Computed values

Crystal  Space group  Theory  net magnetization [Bohr magnetons per atom]
Cu2BaSi  P6_3/mmc  r2SCAN+rVV10  0.0